First-principles data

We ran rev-vdW-DF2 on an antiparallel bilayer of CdI2-type PbCl2 on InSe in AbbA AcB stacking (site letters run upward, cations lowercase and anions uppercase, layers constrained to equal in-plane lattice constants) (remark: not checked against measurements; sensitive to the choice of valence shells) and found that its energy relative to AbbA BaC stacking is 74.11 meV per unit cell and its interlayer spacing between the facing atomic planes is 3.699 Å.
When hydroxylated monoclinic HfO2(-111), with 2.3 terminal OH and 2.3 bridging OH per nm², after replacing 0.8 OH per nm² by Cl (1.31 nm² cell) is calculated with HSE06//r2SCAN+rVV10, the shift of the vacuum level from the unmodified surface (against the potential deep in the slab) is -0.24 eV.
When a vacancy on Sb's site in AlSb (F-43m) (charge +3, no free-carrier scattering, 1e20 defects/cm³) is calculated with PBEsol (partly with r2SCAN force constants) + T-matrix and Boltzmann transport (remark: the same calculation in r2SCAN missed its lab check on dopants that give free carriers; the defect's scattering is probably a little low; a lower structure may have been missed; this charge state may not be the stable one), the lattice thermal conductivity at 200 K is 13.8 W/(m K), the lattice thermal conductivity at 400 K is 9.04 W/(m K) and the lattice thermal conductivity at 600 K is 6.97 W/(m K).
We ran LC-ωPBE-D3(BJ)/SMD//B3LYP-D4 on the aqueous oxidation of the Si-P bond of SiH2(OH)-PH2 (a cluster model of phosphorus-doped silicon) by peracetic acid (microsolvated by 3 additional H2O, etchant at 1 M, multistep oxidative route, not the lowest identified) (remark: this method missed its lab check) and found that its Gibbs energy barrier at 25 °C (largest rise from the reactants or any minimum reached first) is 111.1 kJ/mol.
When the isolated neutral Al–Tl diatomic system (zero of energy at infinitely separated atoms, lowest electronic state obtained) is calculated with scalar-relativistic MP2 (remark: not checked against measurements), the interaction energy (0.6 Å apart) is 872.8 eV, the interaction energy (0.7 Å apart) is 525.5 eV, the interaction energy (0.8 Å apart) is 332.7 eV and the interaction energy (0.9 Å apart) is 212.2 eV.
When Cl-for-O substitution in the TaN(001)/a-HfO2/TaN(001) stack (excess O: 4.8 nm⁻²) (site coordinated to 2 Hf and 1 Ta, 2.0 Å from the electrode's surface plane at interface 1, 8.0×10¹³ cm⁻²) is calculated with LAK (remark: one site in one model; includes a wider rearrangement of the stack; only its sign was checked against measurements), the shift of the electron barrier (positive if the effective work function rises) is -0.19 eV.
We ran B3LYP-D4/C-PCM on the second transition state in the aqueous cleavage of the Si-O bond of Si(OSiH3)2(SiH3)-OSiH3 (a cluster model of silicon's native oxide) by OH⁻ (3 further explicit waters, etchant at 1 mol/L, associative path; at this point: Si-O breaks) and found that its Si-O distance (bond to the leaving group) is 2.353 Å and its magnitude of the imaginary frequency is 107 cm-1.
When the etch step (*O)3Si(OCH3) + HF(g) + H2O(g) → (*O)3SiF + CH3OH(g) + H2O(g) (HF replacing OCH3, with H2O as the proton's relay) on hydroxylated (101) face of α-cristobalite (SiO2) bearing 4.9 Q³ silanols per nm² (in-plane cell area of 1.63 nm²) is calculated with HSE06-D3(BJ)//r2SCAN+rVV10 with a ωB97M-V cluster correction (remark: not checked against measurements), the co-adsorption energy of both molecules before reaction (negative if bound) is -1.32 eV, the reaction energy (from the separated reactants to the separated products) is -0.16 eV, the reaction energy (from the separated reactants to the adsorbed products, before desorption) is -1.17 eV and the desorption energy of both gaseous products is 1.01 eV.
When a Ga atom (bonded to 4 O; 3.66 Å from the defect) at interstitial H (charge -1; as H on metal; nearest metals Ga at 1.6 Å, Ga at 2.5 Å, In at 2.7 Å, Ga at 2.9 Å and Ga at 3.4 Å) in amorphous In-Ga-Zn-O (In:Ga:Zn = 1:4:1) is calculated with HSE06 on r2SCAN geometries (remark: such values missed their lab check; a learned potential made the glass; usually not the lowest form at this charge), the quadrupole coupling C_Q of ⁷¹Ga is -8.1 MHz.
We ran HSE06-D3(BJ)//r2SCAN+rVV10 on the reaction C (second layer) + Si (top layer) → C (top layer) + Si (second layer) (direct exchange between the top two layers; the two bonded atoms swap places directly, with no adatom or vacancy to help) on H-covered Si(001)-2×1, strained by −1.5% in its plane (2.29 nm² cell) (remark: not checked against measurements; a spin crossing wasn't calculated; a structure isn't fully relaxed; its electronic state is in doubt) and found that its activation barrier is 3.09 eV and its reverse barrier is 3.47 eV.
When dissociative ionization of gaseous SrCl2 into SrCl + Cl⁺ + 2 e⁻ by electron impact is calculated with B2GP-PLYP-D3(BJ)//ωB97X-D3(BJ) (remark: not checked against measurements), the thermochemical threshold energy at 0 K is 17.66 eV.
We ran HSE06 on monoclinic (P21/c) Hf0.5Zr0.5O2 with Nb on 12.5% of cation sites and N on 6.25% of anion sites (relaxed lattice parameters and positions (zero stress), one Hf14Zr14Nb4O60N4 SQS, no configurational averaging) (remark: not checked against measurements) and found that its mean optical permittivity is 4.77.
We ran HSE06 + transition-state theory with r2SCAN prefactors on amorphous indium gallium zinc oxide (In:Ga:Zn = 2:1:1 in atomic ratio) with interstitial hydrogen (sample #7, 171 atoms) (remark: a learned potential made the glass; the activation energy is too high, to judge by measurements) and found that its log10 of the defect's diffusivity in cm²/s (charge +1, at 100 °C) is -16.7, its log10 of the defect's diffusivity in cm²/s (charge +1, at 200 °C) is -13.3, its log10 of the defect's diffusivity in cm²/s (charge +1, at 300 °C) is -11.2 and its log10 of the defect's diffusivity in cm²/s (charge +1, at 400 °C) is -9.6.
We ran PBEsol on r2SCAN geometries on an added Ni atom in a-Al2O3 (q = -1, midgap Fermi level, mean over the most stable site in each supercell) (remark: not checked against measurements; a learned potential made the glass; this method may prefer other sites) and found that its solution energy (against bulk Ni) is 4.34 eV and its solution energy (against a free Ni atom) is -1.12 eV.
We ran HSE06 on an O atom (bonded to 2 Ge at 1.74 Å with an angle of 125°; 5.1 Å into the amorphous GeO2 from the interface) in a stack of GeO2 on Ge(110) (remark: one small model of the interface) and found that its intrinsic-atomic-orbital (IAO) charge of O (ground state) is -0.82 e.
When the rutile polymorph of TiO2 ((001) film strained 25% of the way to the lattice of SnO2, space group I212121, the ideal rutile cell's axes a ≤ b, single domain at 0 K and fixed strain) is calculated with r2SCAN+rVV10 with PBEsol's Born charges and ε∞ (remark: this method missed its lab check; its symmetry isn't settled; undoped rutile TiO2 comes out much too soft), the mean static permittivity is 304, the static permittivity normal to the film is 429, the static permittivity along a is 242, the static permittivity along b is 242 and the static permittivity along c is 429.
When a threefold-coordinated Si with two O and one Si neighbours and an unpaired dangling bond, near the SiO2/Si(001) interface (model 2) (0.9 Å into the amorphous SiO2 from interface 1, total charge 0, reaction: Si• + H2O → Si-OH + H) is calculated with HISS (remark: one path at one site in one model; the bonds that change differ from those named; not checked against measurements), the energy of the transition state relative to the neutral dangling bond alone and H2O in the gas is 0.65 eV and the energy of the final state relative to the neutral dangling bond alone and H2O in the gas is -0.20 eV.
We ran ωB97X-D3(BJ) on the product complex of the gas-phase ligand exchange GeCl4 + AlH(CH3)2 → GeHCl3 + Al(CH3)2Cl (singlet) and found that its entropy at 298 K and 1 bar relative to the separated reactants is -148.5 J/(mol K), its Cl-Al distance (additional bond between the two reactants) is 2.57 Å, its Cl-Al Mayer bond order (additional bond between the two reactants) is 0.32 and its total Hirshfeld charge on the first reactant's atoms is -0.04 e.
When the reaction SiFI3* → SiFI2* + I* on Si-terminated tetragonal MoSi2(112) is calculated with harmonic transition-state theory on rev-vdW-DF2 (remark: this method missed its lab check on barriers), the log10 of the backward rate constant in s⁻¹ (300 °C, per site at unit coverages) is 8.6 and the log10 of the reaction probability per collision from the gas (300 °C) is 0.0.
We ran HSE06 on a hydrogen substitutional on nitrogen (H_N) in α-Si3N4 (Wyckoff 2a site, 3-fold coordinated by Si, mean neighbour distance 1.73 Å) (remark: the carriers may be the host's own; a charge may not be stable; the host's gap may be too narrow) and found that its transition level above valence band (-2/-4) is 5.75 eV and its transition level below conduction band (-2/-4) is 0.38 eV.
When a C atom (in CH3In; bonded to 3 H and In) of reacted InMe3 (split into CH3In (on N) and 2 × CH3 (on Al)) on pristine AlN(10-10) (coverage 1.08 × 10¹⁴ cm⁻²) is calculated with r2SCAN ΔSCF on r2SCAN+rVV10 geometries (remark: not checked against measurements; other products may be lower), the core-level C 1s binding-energy shift (relative to C bonded to 3 H and In in gaseous InMe3) is 0.13 eV, the initial-state part of the C 1s shift (relative to C bonded to 3 H and In in gaseous InMe3) is 1.40 eV and the final-state (screening) part of the C 1s shift (relative to C bonded to 3 H and In in gaseous InMe3) is -1.27 eV.
We ran TASK on r2SCAN geometries on InAs:Se (F-43m, N_Se = 6.6×10²⁰ cm⁻³, 3.7% of As sites) (without spin-orbit coupling, r2SCAN+rVV10 cell size and shape kept as before doping, periodically spaced neutral dopants) (remark: the same calculation in HSE06 missed its lab check; the sampled k-points may miss some valleys) and found that its rise of the absorption edge (undoped host with as many electrons in jellium) is 1.383 eV, its optical effective mass (undoped host with as many electrons in jellium) is 0.263 m_e and its unscreened plasma energy (undoped host with as many electrons in jellium) is 1.86 eV.
We ran scalar-relativistic ωB97M-V on an isolated pair of neutral Mo and Pb atoms (lowest electronic state found, relative to the separate atoms) (remark: not checked against measurements) and found that its interaction energy (0.4 Å apart) is 7850.8 eV, its interaction energy (0.45 Å apart) is 5485.6 eV, its interaction energy (0.5 Å apart) is 3935.1 eV, its interaction energy (0.6 Å apart) is 2176.7 eV, its interaction energy (0.7 Å apart) is 1271.4 eV and its interaction energy (0.8 Å apart) is 756.3 eV.
We ran PBE0-D3(BJ)//ωB97X-D3(BJ) on the vapor-phase elimination of atomic Cl from FeCl2(CO)3 to give FeCl(CO)3 (remark: not checked against measurements; a ground state's spin is unsure) and found that its bond dissociation energy at 0 K is 2.72 eV.